Calculated properties

HCHO on the Si(100)-(2×1):H surface, one H on every dimer atom, 0.85 intact molecules per nm² | r2SCAN+rVV10 (remark: at best metastable, as a reacted form is lower in r2SCAN+rVV10) | shortest non-bonded adsorbate O to surface Si distance 3.15 Å | largest Δd(C-O) on adsorption 0.005 Å | largest Δd(C-H) on adsorption -0.002 Å